Calculated properties

With r2SCAN, we obtain for Li5Pd3 (Cmmm) a volume per atom of 13.5 Å³/atom. Calculations on Mg3Ir5B2 (Pbam) with r2SCAN yield a volume per atom of 13.3 Å³/atom.